DFT results

With DFT (r2SCAN), we obtain for an O atom (bonded to 2 In, 1 Ga and 1 Zn; 3.06 Å from the defect) at an O vacancy holding one H (charge +1; as H on metal; the missing O was bonded to 3 In; nearest metals In at 2.2 Å, In at 2.2 Å, In at 3.0 Å, Zn at 3.2 Å and In at 3.7 Å) in low-density non-crystalline InGaZnO₄ (mass density 4.75 g/cm³) (remark: not checked against measurements; a learned potential made the glass; without the cell's charged background, about 0.2 eV higher per unit of positive charge; with the core hole its sign may differ) an O 1s BE shift (initial state only) vs. mean O BE of the defect-free film of 0.59 eV and an initial-state contribution to the O 1s binding energy shift, referenced to the same atom with no defect present of 0.04 eV.